Calculated properties

the gas-phase dissociation Sn(iPr)(NMe2)3⁻ → Sn(NMe2)3 + iPr⁻ by ωB97M-V//ωB97X-D3(BJ) (remark: not checked against measurements) -> 0 K dissociation energy 2.72 eV